Compound	Symmetry	System	Method	Result
Sr<sub>3</sub>SSe<sub>2</sub>	No. 187	-	GGA-PBE	electron band mass 0.62 m0
Hf2Zr3Se10	C2/m	-0.75% uniaxial strain along [010]	PET-OMAD-S (machine-learned potential)	E(ε) − E(0) 0.545 meV/atom; applied uniaxial stress (σ > 0 for tension) -1.059 GPa